Computed values

L12 TaRh₃
functional: MACE-MPA-0 (machine-learned potential)
lowest optical phonon at the zone centre (negative if imaginary): 114.1 cm⁻¹

Na₂TiMoO₆ in R3
functional: rSCAN
remark: doubtful
hole mass (harmonic mean over directions): 3.022 m_e

ZrGeSi4N8 in Pm, +1% uniaxial strain along [001]
functional: PBE
longest distance from Ge to its first shell of neighbours: 1.910 Å
mean transverse strain: -0.299 %

HfPtS₄ in P2/m, uniaxial [100] strain of -2%
functional: MACE-MPA-0+D3(BJ) (machine-learned potential)
energy relative to the unstrained cell: 1.190 meV/atom
uniaxial stress, positive in tension: -0.926 GPa